At the WC level, Y2STeH2 [P-3m1] shows a calculated band gap of 1.53 eV.
At the MACE-MPA-0 (machine-learned potential) level, Ga₄N₃P [Cm] shows a volume of 13.8 Å³ per atom.
According to HSE06+D3, CH5NS2 [Pc] (at 4 GPa) has a calculated band gap of 2.18 eV.
At the r2SCAN+rVV10 level, CoCu₄Nb [F-43m] (+3% biaxial strain in the (001) plane) (remark: doubtful: the average over energy may be far from the value at the Fermi level itself, and can even change the other way) shows a density of states within about 0.2 eV of the Fermi level of 0.376 states/eV per atom.